First-principles data

Ra<sub>2</sub>LuBiO<sub>6</sub> (Fm-3m, cubic) by r²SCAN => electron effective mass m* 0.32 m0